Calculated properties

When the initial uptake of bis(diethylamino)silane after the inhibitor aniline (100 Pa; a layer with a one-molecule gap in each cell wherever it stays) on clean Mo(110) surface versus an a-SiO2 surface with 4.1 OH groups per nm² (10 Pa precursor partial pressure) is calculated with transition-state theory on optB88-vdW//r2SCAN+rVV10 (no better than guessing on published processes) (remark: r2SCAN+rVV10 missed its lab check on sticking probabilities; first steps on ideal surfaces, not a film's selectivity; one patch of a glass that a learned potential made; the reference surface relaxed to a lower form; the slab has a lower form; this approach missed its lab check on selectivity; uptake on Mo(110) may be too high), the base-10 logarithm of the uptake rate on Mo(110) relative to SiO2 at 150 °C is 0.0, the base-10 logarithm of the uptake rate on Mo(110) relative to SiO2 at 250 °C is 0.0 and the base-10 logarithm of the uptake rate on Mo(110) relative to SiO2 at 350 °C is 0.3.